Simulation summary

crystal & symmetry & system & method & remark & result \\
\hline
ordered Hf$_{0.5}$Zr$_{0.5}$O$_{2}$ & P2$_{1}$ & B incorporated on the Hf sublattice ($\mathrm{B_{Hf}}$), an ordered alloy & DD-RSH-CAM & - & shortest B–O bond length, q = +3 1.39 angstrom; magnitude of the B displacement from its lattice site for defect charge +3 1.14 angstrom; shortest B–O bond length, q = +2 1.41 angstrom; magnitude of the B displacement from its lattice site for defect charge +2 1.15 angstrom; shortest B–O bond length, q = +1 1.46 angstrom; magnitude of the B displacement from its lattice site for defect charge +1 0.99 angstrom \\
beta-Ga$_{2}$O$_{3}$ & - & B incorporated on the O sublattice ($\mathrm{B_{O}}$), on the 4i site with 3 Ga neighbours at a mean 1.91 Å & HSE06 & this charge state isn't settled & shortest B–O bond length, q = 0 1.48 angstrom; magnitude of the B displacement from its lattice site for defect charge 0 0.73 angstrom; shortest B–O bond length, q = -1 1.59 angstrom; magnitude of the B displacement from its lattice site for defect charge -1 0.71 angstrom \\
Zn$_2$SnO$_4$ & P4$_1$22, tetragonal & B-for-Zn substitution, lattice site of multiplicity 4 and Wyckoff letter a, bonded to 6 O, bond lengths averaging 2.13 Å & HSE06 & - & shortest B–O bond length, q = +1 1.39 angstrom; magnitude of the B displacement from its lattice site for defect charge +1 0.97 angstrom \\
alpha-quartz GeO2 & P3121 & interstitial B & HSE06 & - & shortest B–O bond length, q = +3 1.34 angstrom; shortest B–O bond length, q = +1 1.34 angstrom; shortest B–O bond length, q = -1 1.32 angstrom \\
cassiterite (O$_{2}$Sn) & - & B incorporated on the O sublattice ($\mathrm{B_{O}}$) & r2SCAN & - & shortest B–O bond length, q = +5 1.48 angstrom; magnitude of the B displacement from its lattice site for defect charge +5 1.84 angstrom; shortest B–O bond length, q = +3 1.50 angstrom; magnitude of the B displacement from its lattice site for defect charge +3 2.99 angstrom \\
ferroelectric LiNbO$_{3}$ & R3c & B interstitial ($\mathrm{B_{i}}$) & r2SCAN & this charge state isn't settled & shortest B–O bond length, q = +3 1.37 angstrom; shortest B–O bond length, q = +2 1.37 angstrom; shortest B–O bond length, q = +1 1.44 angstrom; shortest B–O bond length, q = -1 1.42 angstrom \\
rhombohedral FOY & - & B incorporated on the O sublattice ($\mathrm{B_{O}}$) & HSE06 & this charge state isn't settled & shortest B–O bond length, q = +5 1.36 angstrom; magnitude of the B displacement from its lattice site for defect charge +5 1.05 angstrom; shortest B–O bond length, q = +3 1.40 angstrom; magnitude of the B displacement from its lattice site for defect charge +3 1.10 angstrom; shortest B–O bond length, q = +1 1.45 angstrom; magnitude of the B displacement from its lattice site for defect charge +1 0.65 angstrom \\
ceria (CeO2) & Fm-3m & B on Ce's site & HSE06 & - & shortest B–O bond length, q = +3 1.44 angstrom; magnitude of the B displacement from its lattice site for defect charge +3 1.03 angstrom; shortest B–O bond length, q = -1 1.37 angstrom; magnitude of the B displacement from its lattice site for defect charge -1 1.42 angstrom \\
quartz (O$_{2}$Si) & P3$_{2}$21 & B incorporated on the Si sublattice ($\mathrm{B_{Si}}$) & r2SCAN & - & shortest B–O bond length, q = 0 1.41 angstrom; magnitude of the B displacement from its lattice site for defect charge 0 0.16 angstrom \\
cubic O$_{3}$Y$_{2}$ & Ia-3 & B interstitial ($\mathrm{B_{i}}$) & HSE06 & - & shortest B–O bond length, q = +3 1.38 angstrom; shortest B–O bond length, q = +1 1.41 angstrom; shortest B–O bond length, q = 0 1.48 angstrom; shortest B–O bond length, q = -1 1.56 angstrom \\
tetragonal perovskite BaO$_{3}$Ti & - & B incorporated on the Ba sublattice ($\mathrm{B_{Ba}}$) & HSE06 & the perfect host is probably unstable at 0 K & shortest B–O bond length, q = +1 1.38 angstrom; magnitude of the B displacement from its lattice site for defect charge +1 1.72 angstrom; shortest B–O bond length, q = 0 1.38 angstrom; magnitude of the B displacement from its lattice site for defect charge 0 1.71 angstrom \\
monoclinic O$_{2}$Zr & - & B interstitial ($\mathrm{B_{i}}$) & HSE06 & - & shortest B–O bond length, q = +3 1.43 angstrom; shortest B–O bond length, q = +1 1.41 angstrom; shortest B–O bond length, q = -1 1.49 angstrom \\
ζ-Nb$_{2}$O$_{5}$ & - & B interstitial ($\mathrm{B_{i}}$) & r2SCAN & - & shortest B–O bond length, q = +3 1.36 angstrom; shortest B–O bond length, q = +2 1.36 angstrom \\
Al$_{5}$O$_{12}$Y$_{3}$ garnet & - & B incorporated on the O sublattice ($\mathrm{B_{O}}$) & r2SCAN & this charge state isn't settled & shortest B–O bond length, q = 0 1.65 angstrom; magnitude of the B displacement from its lattice site for defect charge 0 0.67 angstrom; shortest B–Al bond length, q = -2 1.93 angstrom; magnitude of the B displacement from its lattice site for defect charge -2 0.16 angstrom \\
α-Al$_{2}$O$_{3}$ & R-3c & B incorporated on the O sublattice ($\mathrm{B_{O}}$) & DD-RSH-CAM & - & shortest B–O bond length, q = +5 1.44 angstrom; magnitude of the B displacement from its lattice site for defect charge +5 2.37 angstrom; shortest B–O bond length, q = +3 1.39 angstrom; magnitude of the B displacement from its lattice site for defect charge +3 1.41 angstrom; shortest B–O bond length, q = +2 1.49 angstrom; magnitude of the B displacement from its lattice site for defect charge +2 1.23 angstrom \\
MgO & Fm-3m & B interstitial ($\mathrm{B_{i}}$) & DD-RSH-CAM & - & shortest B–O bond length, q = +3 1.47 angstrom; shortest B–O bond length, q = 0 1.26 angstrom; shortest B–O bond length, q = -1 1.35 angstrom; shortest B–O bond length, q = -2 1.43 angstrom; shortest B–O bond length, q = -3 1.53 angstrom \\